r2SCAN+rVV10 gives one V atom on free-standing monolayer 1T-HfSe2 with two Se vacancies, one in each face and as close as they can be (where it lands) a Bader charge of V of 0.30 e, a shortest V-Se distance of 2.56 Å and a shortest V-Hf distance of 2.83 Å.

HSE gives a vacancy on the zirconium sublattice (V_Zr) in baddeleyite (zirconium oxide) (N↑ − N↓ equivalent to 0 μB at q = -2 and 1 μB at q = -3, higher-lying local minimum at q = -2) (remark: one charge is never the lowest (negative U)) a transition level above valence band (-2/-3) of 1.88 eV and a transition level below conduction band (-2/-3) of 3.41 eV.

rev-vdW-DF2 on r2SCAN+rVV10 geometries predicts that one Cd adatom on free-standing graphene containing a V3 triple vacancy (remark: not checked against measurements; leaving the opening costs more; this method shows no barrier at that structure) has a barrier to pass through the sheet from its deepest site of -0.01 eV.

LC-ωPBE-D3(BJ)/SMD//B3LYP-D4 gives the solution reaction HCl + Zr(OH)3(OZr(OH)3) → ZrCl(OH)3 + Zr(OH)4 (solvent: water) (un-ionized molecules at 1 M in pure water, without explicit solvation) (remark: checked against only a few measurements) a Gibbs energy of reaction at 25 °C of -35.2 kJ/mol.

RPBE on rescaled r2SCAN geometries gives the Si-H pair (Si on Cu's site and interstitial H) in Cu (space group Fm-3m) (108-site supercell, 3.99 Å apart, sharing 1 host neighbour, H beside 6 Cu) (remark: not checked against measurements) a binding energy (positive if they attract) of 0.001 eV.

r2SCAN+rVV10 predicts that AlMe3 adsorbed on α-quartz SiO2(0001) with 9.7 geminal silanols per nm² (coverage 0.70 per nm², intact) has a shortest bond from adsorbate Al to surface O of 2.00 Å and a largest change in Al-C bond length on adsorption of 0.050 Å.

GGA-PBEsol gives Si at a Ni site of the [1-10] Σ9 (221) symmetric tilt grain boundary in NiAl with the CsCl structure (solute concentration at the boundary of 1 atom/0.74 nm²) (remark: not checked against measurements) a segregation energy from a substitutional site in bulk NiAl (negative if bound) (most stable site) of -1.64 eV.

HSE06 ΔSCF on r2SCAN+rVV10 geometries gives a surface O atom (bonded to H and Si, and to Ga of the adsorbate; donating an H bond to O; level with the adsorbate-free surface's top heavy atom) beside intact adsorbed GaEt3 on Si(100)-(2×1), with one OH and one H on each dimer, and every OH on the same side of the row (coverage 0.85 per nm²) (remark: its lab check passed, but had no case like this) a core-level O 1s binding energy (from the vacuum level of the adsorbate-free surface, calibrated to one measured line) of 536.90 eV.

ωB97M-V/SMD//B3LYP-D4 with no outer waters gives aqueous [Co(NH3)4(OH)(H2O)]²⁺ (octahedral, singlet) an intrinsic atomic orbital charge on Co of 1.36 e, a mean intrinsic atomic orbital charge per ammonia ligand of 0.27 e, an intrinsic atomic orbital charge on the water ligand of 0.16 e, an intrinsic atomic orbital charge on the hydroxide ligand of -0.62 e and an intrinsic atomic orbital charge on the most positive H of 0.441 e.

PBE0-D3(BJ)//ωB97X-D3(BJ) predicts that the gas-phase ion-pair formation e⁻ + TaCl5(py) → TaCl4(py)⁺ + Cl⁻ + e⁻ (py: pyridine) (remark: not checked against measurements) has a thermochemical threshold energy at 0 K of 6.58 eV.

transition-state theory with Eckart tunneling on ωB97M-V//ωB97X-D3(BJ) predicts that the gas-phase ligand exchange Pt(CH3)3Cp + SiH2Cl2 → Pt(CH3)2CpCl + SiH2ClCH3 (remark: not checked against measurements; part of the path wasn't followed, so the barrier may be higher) has a log10 of the reaction probability per collision (100 °C, high-pressure limit) of -30.5, a log10 of the reaction probability per collision (200 °C, high-pressure limit) of -25.4, a log10 of the reaction probability per collision (300 °C, high-pressure limit) of -22.1 and a log10 of the reaction probability per collision (400 °C, high-pressure limit) of -19.8.

ωB97M-V/SMD//B3LYP-D4 predicts that the second transition state in the aqueous cleavage of the Si-O bond of SiF3-OGe(OH)3 (a cluster model of SiGe's oxide) by F⁻ (3 further explicit waters, etchant at 1 mol/L, associative path; at this point: Si-O forms) has a Si-O Wiberg bond order (bond to the leaving group) of 0.64, an intrinsic atomic orbital charge on the central Si of 2.02 e, an intrinsic atomic orbital charge on the leaving O of -0.97 e and a Si-O Wiberg bond order (forming bond) of 0.08.